Compound & Symmetry & Case & Theory & Remark & Result & lab value \\
\hline
Mg$_4$SSe$_3$ & Pm-3m & at 12 GPa & DD-PBE0 & - & calculated electronic band gap 3.15 eV & - \\
tantalum niobium cobalt silicide (TaNbCo$_2$Si$_2$) & P-4m2 & -1.5% biaxial strain in the (001) plane & DD-r2SCANH+SOC & doubtful: the step to a band edge, which was taken from another method's bands, may not hold here & calculated lowest direct bandgap 1.709 eV & - \\
ScAuGaAl4 & P4/mmm & - & PET-MAD-S 1.6 (machine-learned potential) & - & atomic volume 17.7 Å³ per atom & - \\
WOF$_3$ & Cmcm & +2.4% biaxial strain in the (100) plane, other dimensions held & MGGAC & - & DOS within ~0.2 eV of E$_F$ 0.685 states/eV per atom & - \\
aluminum platinum silicide (AlPt$_2$Si$_2$) & C2/m & - & SOGGA11 & - & formation enthalpy -0.61 eV per atom & - \\
In$_4$Al$_2$AsSb$_5$ & P3m1 & +1% biaxial strain in the (0001) plane & HSE06 & - & atomic volume 32.4 Å³ per atom & - \\
titanium copper nitride (Ti$_3$CuN$_2$) & P6$_3$/mmc & - & HISS & - & calculated electronic band gap 0.00 eV & - \\
delafossite CuGaO2 & R-3m & - & HSE06 & - & unit cell dimension a 2.980 Å; c 17.14 Å; ρ$_{calc}$ 6.247 g/cm^3; mean nearest-neighbour distance 1.888 Å & a = 2.98 Å (delafossite), density = 6.034 g/cm³ (X-ray) \\
Nb3MoS5Se3 & P3m1 & - & PBEsol+SOC & - & DOS within ~0.4 eV of E$_F$ 0.560 states/eV per atom & - \\
LaRh2Zn3 & P6/mmm & -1% uniaxial strain along [1-100] & HSE06 & - & atomic volume 17.7 Å³ per atom & - \\
Rb2Li2TeSe & Imma & +2% uniaxial strain along [001] & r2SCAN & - & atomic volume 30.0 Å³ per atom & - \\
TiOsIrAl & F-43m & - & vdW-DF & - & formation enthalpy -0.90 eV per atom & - \\
Cd$_2$OS & Pnma & - & HSE06 & - & atomic volume 19.2 Å³ per atom & - \\
titanium palladium antimonide (Ti$_6$PdSb$_2$) & P-62m & - & HISS+SOC & - & DOS within ~0.2 eV of E$_F$ 0.540 states/eV per atom & - \\
zirconium titanium tungsten silicide (ZrTiW$_2$Si$_2$) & P4mm & - & PBEsol & - & atomic volume 16.2 Å³ per atom & - \\
Zr$_2$PbGeS$_6$Se$_2$ & Cm & +1% biaxial strain in the (100) plane & PET-MAD-S 1.6+D3(BJ) (machine-learned potential) & - & atomic volume 24.2 Å³ per atom & - \\
titanium niobium nitride (TiNbN) & P4/nmm & - & HSEsol & - & atomic volume 12.3 Å³ per atom & - \\
Ti2WAl5 & Pmm2 & - & PBEsol & - & atomic volume 15.4 Å³ per atom & - \\
LiLuC$_2$O$_6$ & R-3 & - & SevenNet-0 (machine-learned potential) & - & formation enthalpy -2.21 eV per atom & - \\
InGaAl3P5 & Imm2 & - & HSE06 & - & formation enthalpy -0.60 eV per atom & - \\
YNiGa2 & R-3m & on the lattice of YNiSi2 & HSE06 & - & calculated electronic band gap 0.00 eV & - \\
Be$_2$SSe & P-4m2 & -0.8% uniaxial strain along [110] & PBEsol+D3(BJ) & - & calculated electronic band gap 2.18 eV & - \\
Ga$_3$Al$_3$TeSe$_2$S$_3$ & P31m & -2% biaxial strain in the (0001) plane & HSE06+D3(BJ) & - & atomic volume 22.6 Å³ per atom & - \\
intermetallic CuNiCo$_4$ & F-43m & - & PBEsol & - & lowest q = 0 optical phonon frequency ν$_{opt}$ (minus sign if imaginary) 56.50 1/cm & - \\